{"formula": "Sb_6/β-Si₃N₄(0001) (bare surface)", "case": "energetically preferred flat adsorption geometry", "xc": "r2SCAN+rVV10", "remark": "the surface is metastable, as it has a lower form; the flat form isn't level", "closest Sb···Sb contact within the cluster [Å]": 2.95, "shortest distance to a surface N atom [Å]": 2.05, "Q_Bader of the cluster [e]": 2.59, "Hirshfeld-partitioned net spin moment on the supported cluster [μ_B]": 0.0, "binding energy of the cluster to the surface, relative to the free cluster in the same frozen geometry (positive if bound) [eV]": 14.96}
{"formula": "a-InGaZnO₄ with 6.9 surface OH sites per nm²", "case": "band of the bend of OH bonded to In and Zr (the highest in wavenumber of 3 such; one mode per cell) at the reacting site after the step O-ZrCl3* + H2O → O-ZrCl2(OH)* + HCl (earlier: ZrCl4 binds at O-H and loses Cl as HCl), simulation cell of 1.2 nm²", "xc": "rev-vdW-DF2", "remark": "not checked against measurements; one small patch, and a learned potential made the glass; other bonds also changed, which the equation doesn't show; the product may have lower forms", "infrared intensity per cell for polarization perpendicular to the surface [km/mol]": 11}
{"formula": "non-crystalline In-Zn oxide of metal composition In:Zn = 1:2", "case": "O atom (bonded to 2 In and 2 Zn; 3.76 Å from the defect) at interstitial H (charge -1; as H on metal; nearest metals Zn at 1.6 Å, In at 2.2 Å, Zn at 2.4 Å, Zn at 3.1 Å and In at 3.3 Å)", "xc": "r2SCAN", "remark": "such values missed their lab check; a learned potential made the glass; usually not the lowest form at this charge", "¹⁷O quadrupole coupling C_Q (eQV_zz/h) [MHz]": 2.18, "EFG asymmetry parameter η": 0.82}
{"formula": "hexagonal La2O3", "sg": "P-3m1", "case": "Sn on La's site, net spin 0 μB at charge -1 and 1 μB at charge -2, in a metastable form at charge -1", "xc": "DD-r2SCAN", "remark": "one charge is never the lowest (negative U); from an extrapolated curve; such values missed their lab check", "relaxation energy in charge state -2, from the equilibrium geometry of charge state -1 [eV]": 1.60}
{"formula": "substitutional niobium on an copper site in a-Cu₅₀Ta₅₀", "case": "unweighted average over sites", "xc": "RPBE on r2SCAN geometries", "remark": "the same calculation in r2SCAN missed its lab check; a learned potential made the glass; only 1 site gave a value; sites were chosen for an easy hop of the host's atom", "Q − Q_self for the vacancy hop, with Cu as the self-diffusing atom (barrier difference less binding) [eV]": -0.26}
{"formula": "S diffusion along the Σ13 (320)[001] symmetric tilt grain boundary in fcc Cu", "xc": "r2SCAN", "remark": "this method missed its lab check", "E_seg relative to the most stable bulk Cu site (negative = bound) [eV]": -0.88}
{"formula": "initial complex formed between CuI and H₂O in the gas phase before the oxidative-addition step that yields CuH(OH)I", "case": "singlet state", "xc": "PW6B95-D3(BJ)//ωB97X-D3(BJ)", "remark": "not checked against measurements", "enthalpy at 298 K with respect to the infinitely separated reactants [kJ mol⁻¹]": -91.1}
{"formula": "Mo-on-Si substitution near the interface between an amorphous SiO₂ overlayer and a MoS₂ monolayer", "case": "d = 4.2 Å from interface 2 into a-SiO₂, local coordination 4 × O", "xc": "HISS", "remark": "one site in one model; shallow levels aren't counted", "stable defect charge at EF = EV of 1L-MoS₂ [e]": 1, "ground-state defect charge q with εF at the monolayer MoS₂ conduction-band minimum [e]": 0.00}
{"formula": "H transfer from adsorbed CH₃CH(CH₃)OH to the surface, leaving adsorbed CH₃C(CH₃)OH, on Ru(0001) already bearing 1.9 MeCp ligands per square nanometer", "case": "A = 1.59 nm²", "xc": "harmonic transition-state theory on rev-vdW-DF2", "remark": "this method missed its lab check on clean surfaces' barriers; any barrier to entering the layer is left out; may be too fast, as any rise to the separated fragments isn't counted", "common logarithm of the reaction probability per surface collision from the gas phase at 300 °C, layer blocking not included": -4.6}
{"formula": "initially clean TiN(100) in which N is replaced by 3 Cl, 2.8 per square nanometre", "case": "recoil ejection of Ti from the surface, one trajectory following a 9.7 eV push of Ti directly away from the surface along its normal, 1 Ti-N and 4 Ti-Cl bonds holding it, 0.48 Å beneath the uppermost atom, 0.71 nm² cell at 0 K", "xc": "r2SCAN molecular dynamics", "upward displacement of the Ti atom at 8.67 fs [Å]": 0.53, "upward displacement of the Ti atom at 18.09 fs [Å]": 1.07, "upward displacement of the Ti atom at 26.35 fs [Å]": 1.51, "upward displacement of the Ti atom at 37.24 fs [Å]": 2.05, "upward displacement of the Ti atom at 50.48 fs [Å]": 2.58, "upward displacement of the Ti atom at 64.02 fs [Å]": 3.01}
{"formula": "non-crystalline Ga-Zn oxide of metal composition Ga:Zn = 1:1", "case": "Zn atom (bonded to 5 O; 3.67 Å from the defect) at an O vacancy with one H 2.8 Å away (charge -1; as H on metal; the missing O was bonded to 2 Ga and 1 Zn; the metals nearest to the vacant site are Ga at 1.5 Å, Zn at 1.9 Å, Ga at 2.1 Å, Zn at 3.3 Å and Ga at 3.4 Å)", "xc": "r2SCAN", "remark": "not checked against measurements; a learned potential made the glass; metals trap two of the electrons; without the cell's charged background, about 0.2 eV higher per unit of positive charge; with the core hole its sign may differ", "initial-state zinc 1s core-electron binding energy minus its mean value in the film without defects [eV]": -0.10, "defect-induced initial-state shift in the Zn 1s binding energy of the same atom [eV]": -0.07}
{"formula": "amorphous ZrF₄", "case": "reaction Zr(TMEDA)* + 4 F* → Zr vacancy + ZrF4(TMEDA)(g) (TMEDA = tetramethylethylenediamine) at a top Zr atom (originally bonded to 6 F), cell area 1.39 nm²", "xc": "r2SCAN+rVV10", "remark": "not checked against measurements; one site of one small amorphous model", "desorption energy of the etching product [eV]": 3.59}
{"formula": "cubic BN (F-43m) containing 2.7×10²¹ cm⁻³ substitutional Si on N sites (3.12% site fraction)", "case": "neutral dopant in a 3m configuration, repeated periodically, cell clamped at the dopant-free r2SCAN lattice, SO coupling ignored", "xc": "r2SCAN", "remark": "not checked against measurements; another form is close in energy, and other methods may prefer it; one dopant per cell can't show mixed charge states", "number of free charge carriers in the host bands per impurity atom": 0.00}
{"formula": "monoclinic zirconium(IV) oxide", "sg": "P2₁/c", "case": "Va_O–Nb_Zr pair, charge +2, spin 1/2, on the O site with 3 Zr at a mean 2.09 Å, about C1 symmetry, nucleus: O with 3 Zr at 2.07 to 2.11 Å, 3.64 Å from the atom with the most spin", "xc": "PBEsol on HSE06 geometries", "isotropic hyperfine parameter a for ¹⁷O [MHz]": -5.11, "anisotropic ¹⁷O hyperfine coupling constant b (A∥ = a + 2b) [MHz]": -1.32, "¹⁷O quadrupole coupling constant [MHz]": -1.03, "atomic spin population (Voronoi partitioning) [electrons]": 0.021}
{"formula": "wolfram", "sg": "Im3̄m", "case": "periodically ordered alloy containing 1 Al_W per 16 W lattice sites, W₁₅Al (Pm-3m), neutral cell, [100] uniaxial tension with lateral and shear stresses relaxed", "xc": "r2SCAN", "dilatation at 1% applied strain in tension [%]": 0.4, "dilatation at 2.5% applied strain in tension [%]": 1.1, "dilatation at 5% applied strain in tension [%]": 2.1, "dilatation at 7.5% applied strain in tension [%]": 3.0, "dilatation at 10% applied strain in tension [%]": 3.7, "dilatation at 12.5% applied strain in tension [%]": 4.3}
{"formula": "organosilicate glass (SiCOH) with one methyl group to each Si (modelled as Si22C22O33H66)", "case": "reaction Si-CH3 + CH3OH → Si-OCH3 + CH4 of one molecule with one Si-CH3 bond, at one 1.85 Å bond picked for a low transition state, with the attacked Si bonded to 2 O and 2 C, and the leaving C to 3 H and 1 Si at angles of 111°, 111° and 112° to the bond, at the transition state", "xc": "r2SCAN+rVV10", "remark": "the glass is a bond-switching model", "net atomic charge on the attacked Si (Bader) [e]": 3.06, "Bader charge of the leaving carbon [e]": -0.55, "atoms-in-molecules (AIM) net charge of the molecule's oxygen [e]": -1.32, "QTAIM charge of the transferred H atom [e]": 0.58}
{"formula": "beryllium selenide", "sg": "F4̄3m", "case": "cleavage along the (111) plane, complementary Be- and Se-terminated surfaces, initial interplanar distance 2.24 Å at the cleavage plane", "xc": "r2SCAN", "remark": "not checked against measurements; may depend on the slab's thickness", "relaxed work of separation W_sep in the 1×1 surface cell (both surfaces combined) [J/m²]": 3.49, "ideal work of separation W_sep to create two unrelaxed surfaces [J/m²]": 3.75, "rigid W_sep per broken bond [eV]": 2.71}
{"formula": "ferroelectric orthorhombic hafnium(IV) oxide", "case": "Va_O–Al_Hf pair, charge 0, spin 1/2, on the O site with 4 Hf at a mean 2.18 Å, about C1 symmetry, nucleus: O with 4 Hf at 2.12 to 2.32 Å, 4.12 Å from the atom with the most spin", "xc": "DD-PBE0 on HSE06 geometries", "remark": "the electron may be partly the host's own", "isotropic hyperfine parameter a for ¹⁷O [MHz]": -8.18, "anisotropic ¹⁷O hyperfine coupling constant b (A∥ = a + 2b) [MHz]": -3.06, "atomic spin population (Voronoi partitioning) [electrons]": 0.052}
{"formula": "Zn solute at the fcc Ir Σ5 (001) twist grain boundary", "case": "0.74 nm² per solute atom", "xc": "PBEsol", "remark": "only its sign in r2SCAN was checked against measurements", "Rice-Wang change in work of separation per solute atom, solute at its most stable site on either fracture surface (negative if embrittling) [eV]": -0.93}
{"formula": "wurtzite aluminium nitride", "case": "K_Al, charge +1, spin 3/2, about C3v symmetry, nucleus: N with 3 Al at 1.89 to 1.91 Å and 1 K at 2.33 Å, with the most spin, mean of 3 alike", "xc": "PBEsol on HSE06 geometries", "remark": "a state with opposed spins is lower; the ground state is unsure", "¹⁴N isotropic hyperfine coupling constant [MHz]": 5.18, "nitrogen-14 anisotropic hyperfine parameter (A∥ − a)/2 [MHz]": 10.1, "¹⁴N quadrupole coupling constant e²qQ/h [MHz]": 3.98, "atomic spin population (Voronoi partitioning) [electrons]": 0.642}
{"formula": "a-GeO₂", "case": "reaction Ge-O + NH3 → Ge-NH2 + H-O of one molecule with one Ge-O bond, mean of representative bonds, n = 3", "xc": "r2SCAN on r2SCAN+rVV10 geometries", "remark": "barely checked against measurements; a learned potential made the glass; probably about 0.2 eV too low, to judge by coupled cluster on molecules; at some sites the attacked bond doesn't fully break; a higher saddle may lie on the way; includes the molecule's move from another atom, where it may react more easily; at some sites a higher saddle may lie on the way", "barrier height from the molecule's lowest-energy configuration adjacent to the bond [eV]": 1.97}
{"formula": "HI* dissociation into H* and I* on O-precovered, Si-terminated tetragonal WSi₂(112) (14.5 O/nm²)", "case": "A = 1.24 nm²", "xc": "rev-vdW-DF2", "remark": "this method missed its lab check on clean surfaces' barriers; the layer has a lower arrangement that the search missed; the barrier may be too high, as the path starts above the reactants' lowest state; the surface itself rearranges; the layer rearranges into a higher form than its reference, and a lower one may exist; may include a further rebuilding of the surface; the clean surface's value is doubtful", "ETS(covered) − ETS(clean), both relative to the gas phase [eV]": 1.92}
{"formula": "a shorted capacitor of wurtzite Zn0.67Mg0.33O (0001) between Pd(111) electrodes", "case": "8 cation planes thick, ordered alloy with zigzag chains of the rarer cation, fcc Pd strained to fit the film, abrupt single-domain model", "xc": "spin-polarized r2SCAN+rVV10 on geometries relaxed without spin", "remark": "the same calculation in HSE06 missed its lab check; sensitive to spin", "electron barrier height for polarization directed away from the interface [eV]": 0.78, "electron Schottky barrier height with polarization pointing toward the interface [eV]": 0.86, "Schottky barrier for holes ΦBp (P away from the contact) [eV]": 1.36, "Φp (P pointing toward the interface) [eV]": 1.29}
{"formula": "the reaction 2 NiCp(NO)(g) + 3 Al(CH3)3(g) + 21/2 H2(g) → Ni2Al3(s) + 2 CpH(g) + 9 CH4(g) + 2 NH3(g) + 2 H2O(g)", "xc": "rev-vdW-DF2", "remark": "this method missed its lab check, putting depositions too far uphill", "reaction energy from total electronic energies [eV]": -15.53, "free energy of reaction, ΔGr, at 200 °C and a partial pressure of 1 bar for each gas [eV]": -12.94, "free energy of reaction, ΔGr, at 300 °C and a partial pressure of 1 bar for each gas [eV]": -12.77, "free energy of reaction, ΔGr, at 400 °C and a partial pressure of 1 bar for each gas [eV]": -12.56}